Simulation summary

CrB-type NiHf (010) surface; the study of adsorption in HSE06 (starting from r2SCAN's structures); Ead of H using HSE06: -0.93 eV; Ead of S using HSE06: -2.97 eV; HSE06 adsorption energy difference ΔE_H* − ΔE_S*: 2.04 eV
Ba4CrGeS8 (space group Pmc21), (010) surface, slab: large; the study of adsorption in HSE06 (starting from r2SCAN's structures); Ead of H using HSE06: 0.28 eV
MoTaHf₂C₄ (011̄14) surface (space group R3̄m, rhombohedral); the study of adsorption in HSE06 (starting from r2SCAN's structures); Ead of H using HSE06: -1.15 eV
Ga₂ZnSiP₄ (102) surface (space group I4̄2m, tetragonal), slab: large; the study of adsorption in HSE06 (starting from r2SCAN's structures); Ead of H using HSE06: -0.19 eV
Zn₂CuNi (111) surface (space group P4/mmm, tetragonal); the study of adsorption in HSE06 (starting from r2SCAN's structures); Ead of H using HSE06: -0.42 eV; CH₃ adsorption energy (HSE06): 0.94 eV; ΔE_ads(H) − ΔE_ads(CH₃) (HSE06): -1.36 eV
wurtzite gallium nitride (101̄0) surface (space group P6₃mc, hexagonal); the study of adsorption in HSE06 (starting from r2SCAN's structures); Ead of H using HSE06: -0.65 eV
Pt₈AsTe₇ (0001) surface (space group R3m, rhombohedral); the study of adsorption in HSE06 (starting from r2SCAN's structures); Ead of H using HSE06: 0.00 eV
Ga₂CdSiP₄ (102) surface (space group I4̄2m, tetragonal), slab: large; the study of adsorption in HSE06 (starting from r2SCAN's structures); Ead of H using HSE06: -0.18 eV
Al₇Ru₈Ta₂Ge (001) surface (space group Amm2, orthorhombic); the study of adsorption in HSE06 (starting from r2SCAN's structures); Ead of H using HSE06: -0.56 eV
Sr₄SiTeSe (001) surface (space group I2₁2₁2₁, orthorhombic), slab: large; the study of adsorption in HSE06 (starting from r2SCAN+rVV10's structures) (remark: at this coverage); Ead of H using HSE06: -0.32 eV
D022 TiAl3 (space group I4/mmm), (112) surface; the study of adsorption in HSE06 (starting from r2SCAN's structures); Ead of H using HSE06: -0.65 eV; Ead of N using HSE06: -1.49 eV; HSE06 adsorption energy difference ΔE_H* − ΔE_N*: 0.84 eV
VPdKO₄ (001) surface (space group C2/m, monoclinic), slab: large; the study of adsorption in HSE06 (starting from r2SCAN+rVV10's structures); Ead of H using HSE06: 0.07 eV
Sc2BC2 (space group I4/mmm), (001) surface; the study of adsorption in HSE06 (starting from r2SCAN's structures); Ead of H using HSE06: -0.12 eV
GaMo₅ (0001) surface (space group P3̄m1, trigonal); the study of adsorption in HSE06 (starting from r2SCAN's structures); Ead of H using HSE06: -0.59 eV; Ead of N using HSE06: -1.54 eV; HSE06 adsorption energy difference ΔE_H* − ΔE_N*: 0.96 eV
Hf10TaNbSi20As4 (space group P-1), (100) surface; the study of adsorption in HSE06 (starting from r2SCAN's structures); Ead of H using HSE06: -0.50 eV; OH adsorption energy (HSE06): 0.23 eV; ΔE_ads(H) − ΔE_ads(OH) (HSE06): -0.73 eV
W₂TaGe (001) surface (space group P4/nmm, tetragonal); the study of adsorption in HSE06 (starting from r2SCAN's structures); Ead of H using HSE06: 0.07 eV